Formula, Symmetry, Case, expt., Theory, Remark, Result
Mg2RhAl4Ge2, C2/m, "Zn substituting for Al, 1 in 16", -, HSE06, doubtful: it includes the strain energy of another functional's geometry, energy of substitution 0.2 eV
orthorhombic CaPtAs (110), "Pmc21, no. 26", t_film = 7.8 Å, "bulk CaPtAs (I41md): band gap = 0 eV (a metal, no gap)", HSE06, -, calculated band gap 0.4 eV
CaI2 (calcium diiodide), -, "I-site Br in a sheet, substitution level 1/24", -, PBEsol, -, EA 2.9 eV
trigonal Eu2O2S, "P-3m1, no. 164", -, -, HISS, -, magnetic moment 2.4 μ_B/atom